First-principles data

crystal, symmetry, method, remark, E_form [eV per atom], experiment
cubic MgAuIn, "F-43m, cubic", PET-OMat-S (machine-learned potential), -, -0.4, -
tetragonal aluminum tetraoxycarbide (Al4CO4), "I-4, tetragonal", SevenNet-l3i5+D3(BJ) (machine-learned potential), -, -2.3, "Al4CO4 (phase not stated): formation enthalpy -557.8 kcal/mol (298 K, critically assessed value)"
cubic HfPtCu4, "F-43m, cubic", HSE06, doubtful: it includes the strain energy of another functional's geometry, -0.4, -
cubic Au6BSn2, "Fm-3m, cubic", PBEsol, -, 0.1, -
cubic Ta6CuSn, "Pm-3, cubic", HSE06, doubtful: it includes the strain energy of another functional's geometry, 0.1, -
orthorhombic ordered Mg0.5Hg0.5O, "Pmmn, orthorhombic", MACE-MPA-0 (machine-learned potential), -, -1.5, -
KLiBe2As2, P-3m1, r²SCAN, -, -0.6, -
tetragonal Ti4Zn, "I4/mmm, tetragonal", AM05, -, -0.1, -